3C-SiC (space group F-43m), vacancy of C, 3C polytype, charge +1, spin 1/2, about Cs symmetry, nucleus: Si with 3 C at 1.86 to 1.90 Å, 3.22 Å from the atom with the most spin, mean of 2 alike | PBEsol on HSE06 geometries (remark: not a gapped ground state in this method; the isotropic part lacks core polarization) | isotropic ²⁹Si hyperfine coupling a: -48.2 MHz | axial ²⁹Si hyperfine coupling b (A∥ = a + 2b): -6.52 MHz